Calculated properties

| crystal | system | method | remark | s-projected atomic spin population (PAW sphere) [electrons] | p-projected spin density integrated over the atomic PAW sphere [electrons] | atomic d spin population ρd within the PAW radius [electrons] |
|---|---|---|---|---|---|---|
| a-InGaZnO4 (cooling rate 270 K/ps) | Zn atom (neighbours O at 1.92, 2.07, 2.07, 2.09 and 2.12 Å; nearest metal Zn at 3.02 Å; 4.39 Å from the defect) at interstitial H (charge 0; as H on metal; nearest metals Zn at 1.8 Å, Ga at 2.0 Å, Zn at 2.7 Å, In at 3.1 Å and Ga at 3.1 Å) | r2SCAN meta-GGA | a learned potential made the glass; the structure isn't a minimum in HSE06; this form is never the stable one in HSE06 | -0.001 | 0.001 | 0.006 |